Calculations on a surface Si atom (bonded to 4 O, and to O of the adsorbate; 1.3 Å below the adsorbate-free surface's top heavy atom) beside intact adsorbed Hf(OMe)4 on amorphous SiO2 with 4.1 F per nm² (coverage 0.69 per nm²) with PBEsol ΔSCF on r2SCAN+rVV10 geometries (remark: its lab check passed, but had no case like this; one small patch, and a learned potential made the glass; the surface is metastable, as it has a lower form; at best metastable, as a reacted form is lower) yield a Si 2p3/2 core-level binding energy (CLBE, from the surface's pre-adsorption vacuum level, aligned to one measured peak) of 109.22 eV and a Si 2p3/2 BE shift from the substrate signal of -0.03 eV.
Calculations on a Si atom (bonded to 2 N and 2 C) of intact adsorbed SiMe2(NMe2)2 on pristine bixbyite-type In₂O₃(111) (surface coverage 0.56 nm⁻²) with HSE06 ΔSCF on r2SCAN+rVV10 geometries (remark: its lab check passed, but had no case like this) yield a Si 2p3/2 core-level binding energy (CLBE, from the surface's pre-adsorption vacuum level, aligned to one measured peak) of 107.12 eV.
With HSE06 ΔSCF on r2SCAN+rVV10 geometries, we obtain for a surface Si atom (bonded to 3 Si, and to O of the adsorbate; 0.2 Å above the adsorbate-free surface's top heavy atom) beside reacted acetic acid (inserted into a surface Si-Si bond) on bare Si(111), with adatoms and rest atoms (2×2) (coverage 0.65 per nm²) (remark: the real surface's full reconstruction is left out; other products may be lower) a Si 2p3/2 core-level binding energy (CLBE, from the surface's pre-adsorption vacuum level, aligned to one measured peak) of 105.39 eV and a Si 2p3/2 BE shift from the substrate signal of 1.29 eV.
With r2SCAN ΔSCF on r2SCAN+rVV10 geometries, we obtain for a Si atom (in H6NSi3; bonded to 2 H and N, and to N of the surface; Si-N 1.72 Å, Si-surface N 1.69 Å) of reacted trisilylamine (split into H6NSi3 (on N and Si) and 3 × H (on Si)) on bare β-Si3N4(0001) (coverage 0.67 per nm²) (remark: its lab check passed, but had no case like this; the surface is metastable, as it has a lower form; other products may be lower) a Si 2p3/2 core-level binding energy (CLBE, from the surface's pre-adsorption vacuum level, aligned to one measured peak) of 107.89 eV, a Si 2p3/2 BE shift from the substrate signal of 1.08 eV, an initial-state Si 2p3/2 chemical shift referenced to the substrate signal of 1.20 eV and a relaxation contribution to the Si 2p3/2 chemical shift with respect to the substrate peak of -0.12 eV.
Calculations on a Si atom (bonded to 2 N and 2 C) of intact adsorbed SiMe2(NMe2)2 on clean (111) surface of Cu₂O (surface coverage 0.81 nm⁻²) with r2SCAN ΔSCF on r2SCAN+rVV10 geometries (remark: its lab check passed, but had no case like this; another termination may be more stable; the surface is metastable, as it has a lower form) yield a Si 2p3/2 core-level binding energy (CLBE, from the surface's pre-adsorption vacuum level, aligned to one measured peak) of 106.65 eV.
Calculations on a surface Si atom (bonded to Si and 2 Ge, and to N of the adsorbate; 0.4 Å below the adsorbate-free surface's top heavy atom) beside intact adsorbed SiMe2(NMe2)2 on clean Si₀.₅Ge₀.₅(100)-p(2×2) with buckled dimers (surface coverage 0.82 nm⁻²) with HSE06 ΔSCF on r2SCAN+rVV10 geometries (remark: its lab check passed, but had no case like this; one random arrangement of the alloy; at best metastable, as a reacted form is lower) yield a Si 2p3/2 core-level binding energy (CLBE, from the surface's pre-adsorption vacuum level, aligned to one measured peak) of 104.95 eV and a Si 2p3/2 BE shift from the substrate signal of 0.73 eV.
With PBEsol ΔSCF on r2SCAN+rVV10 geometries, we obtain for a surface Si atom (bonded to 4 Ni and Si, and to O of the adsorbate; level with the adsorbate-free surface's top heavy atom) beside intact adsorbed tBuOH on clean NiSi(010) surface (indexed in Pnma with b as the shortest axis) (surface coverage 0.89 nm⁻²) (remark: its lab check passed, but had no case like this; the thin slab distorts; the surface is metastable, as it has a lower form) a Si 2p3/2 binding energy (referenced to the Fermi level, calibrated to one measured line) of 100.20 eV and a Si 2p3/2 BE shift from the substrate signal of 0.44 eV.
With r2SCAN ΔSCF on r2SCAN+rVV10 geometries, we obtain for a Si atom (bonded to N and 3 C) of intact adsorbed trimethyl(pyrrolidino)silane on hydroxylated anatase TiO₂(001) surface (4.7 terminal OH/nm²) (surface coverage 0.78 nm⁻²) (remark: its lab check passed, but had no case like this; the real surface's full reconstruction is left out; at best metastable, as a reacted form is lower) a Si 2p3/2 core-level binding energy (CLBE, from the surface's pre-adsorption vacuum level, aligned to one measured peak) of 105.89 eV.
Calculations on a Si atom (in Cl3Si; bonded to 3 Cl, and to 3 Pd of the surface) of reacted SiHCl3 (split into Cl3Si (on Pd) and H (on Pd)) on bare Pd(111) (coverage 0.95 per nm²) with PBEsol ΔSCF on r2SCAN+rVV10 geometries (remark: its lab check passed, but had no case like this; other products may be lower) yield a Si 2p3/2 binding energy (referenced to the Fermi level, calibrated to one measured line) of 101.05 eV.
With r2SCAN ΔSCF on r2SCAN+rVV10 geometries, we obtain for a surface Si atom (bonded to 3 Co and 2 Si, and to Cl and W of the adsorbate; 0.1 Å above the adsorbate-free surface's top heavy atom) beside reacted WOCl4 (split into Cl2OW (on Co and Si), Cl (on Si) and Cl (on Co and Si)) on uncovered (111) face of CoSi₂ with a terminal silicon–cobalt–silicon trilayer (surface coverage 0.91 nm⁻²) (remark: its lab check passed, but had no case like this; other products may be lower) a Si 2p3/2 binding energy (referenced to the Fermi level, calibrated to one measured line) of 99.61 eV, a Si 2p3/2 BE shift from the substrate signal of 0.22 eV, an initial-state Si 2p3/2 chemical shift referenced to the substrate signal of 0.16 eV and a relaxation contribution to the Si 2p3/2 chemical shift with respect to the substrate peak of 0.06 eV.
With r2SCAN ΔSCF on r2SCAN+rVV10 geometries, we obtain for a Si atom (bonded to 2 H and N, and to O of the surface) of intact adsorbed trisilylamine on bare monoclinic HfO2(-111) (coverage 0.76 per nm²) (remark: its lab check passed, but had no case like this; at best metastable, as a reacted form is lower) a Si 2p3/2 core-level binding energy (CLBE, from the surface's pre-adsorption vacuum level, aligned to one measured peak) of 106.11 eV.
Calculations on a Si atom (in a molecule with no bond to the surface; bonded to N and 3 C) of intact adsorbed trimethyl(pyrrolidino)silane on H_fcc/Ru(0001) at θ_H = 1 (surface coverage 0.99 nm⁻²) with PBEsol ΔSCF on r2SCAN+rVV10 geometries (remark: its lab check passed, but had no case like this; the hole is probably overscreened in this small cell) yield a Si 2p3/2 binding energy (referenced to the Fermi level, calibrated to one measured line) of 100.10 eV.
Calculations on a Si atom (bonded to 3 C and Cl) of intact adsorbed SiMe3Cl on bare GaN(10-10) (coverage 1.01 per nm²) with PBEsol ΔSCF on r2SCAN+rVV10 geometries (remark: its lab check passed, but had no case like this; at best metastable, as a reacted form is lower) yield a Si 2p3/2 core-level binding energy (CLBE, from the surface's pre-adsorption vacuum level, aligned to one measured peak) of 106.69 eV.
Calculations on a Si atom (in a molecule with no bond to the surface; bonded to N and 3 C) of intact adsorbed SiMe3(NEt2) on am-Al₂O₃ with a surface OH concentration of 7.2 per nm² (surface coverage 0.90 nm⁻²) with HSE06 ΔSCF on r2SCAN+rVV10 geometries (remark: its lab check passed, but had no case like this; one small patch, and a learned potential made the glass; the surface is metastable, as it has a lower form) yield a Si 2p3/2 core-level binding energy (CLBE, from the surface's pre-adsorption vacuum level, aligned to one measured peak) of 105.71 eV.
With PBEsol ΔSCF on r2SCAN+rVV10 geometries, we obtain for a Si atom (in SiH; bonded to H, and to 3 Rh of the surface) of reacted SiH2 (split into SiH (on Rh) and H (on Rh)) on clean Rh(111) surface (surface coverage 1.01 nm⁻²) (remark: its lab check passed, but had no case like this; other products may be lower) a Si 2p3/2 binding energy (referenced to the Fermi level, calibrated to one measured line) of 99.19 eV.
With PBEsol ΔSCF on r2SCAN+rVV10 geometries, we obtain for a Si atom (in BrH2Si; bonded to 2 H and Br, and to 3 Cu of the surface) of reacted SiH2Br2 (split into BrH2Si (on Cu) and Br (on Cu)) on clean Cu(111) surface (surface coverage 1.14 nm⁻²) (remark: its lab check passed, but had no case like this; other products may be lower) a Si 2p3/2 binding energy (referenced to the Fermi level, calibrated to one measured line) of 100.28 eV.
Calculations on a Si atom (bonded to 2 C and 2 N, and to O of the surface) of intact adsorbed SiMe2(NMe2)2 on unfunctionalized (0001) face of hexagonal La₂O₃ (surface coverage 0.83 nm⁻²) with HSE06 ΔSCF on r2SCAN+rVV10 geometries (remark: its lab check passed, but had no case like this; a little less sure, as it converged slowly) yield a Si 2p3/2 core-level binding energy (CLBE, from the surface's pre-adsorption vacuum level, aligned to one measured peak) of 105.08 eV.
Calculations on a surface Si atom (bonded to Si and 4 Ti, and to Ti of the adsorbate; level with the adsorbate-free surface's top heavy atom) beside reacted Ti(NEtMe)4 (split into C9H24N3Ti (on Si and Ti) and C3H8N (on Ti)) on clean C54 TiSi₂(001) surface (surface coverage 0.64 nm⁻²) with RPBE ΔSCF on r2SCAN+rVV10 geometries (remark: its lab check passed, but had no case like this; the thin slab distorts; the surface is metastable, as it has a lower form; other products may be lower) yield a Si 2p3/2 binding energy (referenced to the Fermi level, calibrated to one measured line) of 98.79 eV and a Si 2p3/2 BE shift from the substrate signal of -0.29 eV.
With RPBE ΔSCF on r2SCAN+rVV10 geometries, we obtain for a Si atom (bonded to 2 F, and to 3 Mo of the surface) of intact adsorbed SiF2 on bare Mo(110) (coverage 0.89 per nm²) (remark: its lab check passed, but had no case like this) a Si 2p3/2 binding energy (referenced to the Fermi level, calibrated to one measured line) of 100.46 eV.
Calculations on a Si atom (bonded to 2 N and 2 C) of intact adsorbed SiMe2(NMe2)2 on bare GaAs(110) (coverage 0.74 per nm²) with PBEsol ΔSCF on r2SCAN+rVV10 geometries (remark: its lab check passed, but had no case like this) yield a Si 2p3/2 core-level binding energy (CLBE, from the surface's pre-adsorption vacuum level, aligned to one measured peak) of 106.36 eV.
With r2SCAN ΔSCF on r2SCAN+rVV10 geometries, we obtain for a Si atom (in C6H18N3Si; bonded to 3 N, and to Ta of the surface) of reacted SiH(NMe2)3 (split into C6H18N3Si (on Ta) and H (on Ta)) on clean Ta(110) surface (surface coverage 0.81 nm⁻²) (remark: its lab check passed, but had no case like this; other products may be lower) a Si 2p3/2 binding energy (referenced to the Fermi level, calibrated to one measured line) of 100.67 eV.
Calculations on a Si atom (in C3H9Si; bonded to 3 C, and to O of the surface) of the adsorbed product of the step O-H* + SiMe3(NMe2) → O-SiMe3* + HNMe2 on hydroxylated wurtzite ZnO(10-10), with 3.0 terminal OH, 3.0 bridging OH and 3.0 H2O per nm² (coverage 0.75 per nm²) with HSE06 ΔSCF on r2SCAN+rVV10 geometries (remark: its lab check passed, but had no case like this; the product may have lower forms) yield a Si 2p3/2 core-level binding energy (CLBE, from the surface's pre-adsorption vacuum level, aligned to one measured peak) of 105.12 eV.
With RPBE ΔSCF on r2SCAN+rVV10 geometries, we obtain for a Si atom (in C3H9Si; bonded to 3 C, and to Pt of the surface) of reacted SiHMe3 (split into C3H9Si (on Pt) and H (on Pt)) on clean Pt(111) surface (surface coverage 0.94 nm⁻²) (remark: its lab check passed, but had no case like this; other products may be lower) a Si 2p3/2 binding energy (referenced to the Fermi level, calibrated to one measured line) of 99.19 eV.